SevenNet-0 (machine-learned potential) run on WVN₂ in P3̄m1, no. 164 finished: elastic constant C44 = 119.0 GPa, Poisson's ratio (Hill average) = 0.337, longitudinal speed of sound in a polycrystal = 6.957 km/s, transverse speed of sound in a polycrystal = 3.447 km/s, elastic Debye temperature = 543.8 K
GFN1-xTB (tight binding) run on GaIn₄P₄As in R3m, no. 160 finished: elastic constant C44 = 20.69 GPa, Poisson's ratio (Hill average) = 0.336, Vickers hardness (empirical estimate) = 3.654 GPa, longitudinal speed of sound in a polycrystal = 4.575 km/s, transverse speed of sound in a polycrystal = 2.273 km/s, elastic Debye temperature = 257.0 K
GFN1-xTB (tight binding) run on Ge₃C in P3m1, no. 156 finished: elastic constant C44 = 36.58 GPa
SevenNet-0 (machine-learned potential) run on Sc₃AlN₄ in P4/mmm, no. 123 finished: elastic constant C44 = 124.6 GPa, Poisson's ratio (Hill average) = 0.261, longitudinal speed of sound in a polycrystal = 9.555 km/s, transverse speed of sound in a polycrystal = 5.431 km/s, elastic Debye temperature = 813.0 K
MEAM (force field) run on SiC in R-3m finished: elastic constant C44 = 154.6 GPa, Poisson's ratio (Hill average) = 0.061, longitudinal speed of sound in a polycrystal = 10.59 km/s, transverse speed of sound in a polycrystal = 7.242 km/s, elastic Debye temperature = 1098 K [measured: SiC (4H, P63mc): Poisson's ratio 0.14 (single crystal, 298 K); SiC (phase not stated): longitudinal speed of sound 12 km/s (ceramic, sintered), transverse speed of sound 7700 m/s (ceramic, hot-pressed), Debye temperature 1200 K (298 K)]
PET-OMat-S (machine-learned potential) run on ScBiFe₂O₆ in R3, no. 146 finished: elastic constant C44 = 57.87 GPa, Poisson's ratio (Hill average) = 0.300, longitudinal speed of sound in a polycrystal = 5.920 km/s, transverse speed of sound in a polycrystal = 3.166 km/s, elastic Debye temperature = 458.6 K
PET-OMat-S+D3(BJ) (machine-learned potential) run on In₂SeS in R3m, no. 160 finished: elastic constant C44 = 11.34 GPa
PET-OMat-S (machine-learned potential) run on FeCo2Ni in R-3m finished: elastic constant C44 = 40.83 GPa, Poisson's ratio (Hill average) = 0.328, longitudinal speed of sound in a polycrystal = 4.971 km/s, transverse speed of sound in a polycrystal = 2.514 km/s, elastic Debye temperature = 377.0 K
SevenNet-l3i5 (machine-learned potential) run on In₂PSb in R3m, no. 160 finished: elastic constant C44 = 17.10 GPa, Poisson's ratio (Hill average) = 0.309, Vickers hardness (empirical estimate) = 2.854 GPa, longitudinal speed of sound in a polycrystal = 3.688 km/s, transverse speed of sound in a polycrystal = 1.940 km/s, elastic Debye temperature = 204.3 K
PET-OMAD-S (machine-learned potential) run on In3Ga4Sb7 in R3m finished: elastic constant C44 = 19.83 GPa
MACE-MPA-0+D3(BJ) (machine-learned potential) run on stishovite (SiO2) in P42/mnm, at 8 GPa finished: elastic constant C44 = 253.1 GPa [measured: SiO2 (stishovite (rutile structure), P42/mnm) at ambient pressure: C44 252 GPa (298 K)]
PET-OMAD-S+D3(BJ) (machine-learned potential) run on InGa₃Se₄ in P3m1, no. 156 finished: elastic constant C44 = 14.48 GPa, Poisson's ratio (Hill average) = 0.252